| crystal | symmetry | functional | result |
|---|---|---|---|
| C5H4N4S | No. 72 | r2SCAN+SOC | hole-band spin splitting 0.00 meV; spin-splitting coefficient αVB 0.00 eV Å; magnitude of the conduction-band spin splitting 0.00 meV; conduction-band spin-splitting coefficient α 0.00 eV Å |
| K2TlPaSe4 | No. 10 | r2SCAN+rVV10 | B/G ratio 1.72; longitudinal wave velocity 3.13 km s⁻¹; transverse sound velocity 1.79 km s⁻¹; average sound velocity 1.99 km s⁻¹; θ_Debye 188 K; amorphous limit of the lattice thermal conductivity 0.38 W/m-K |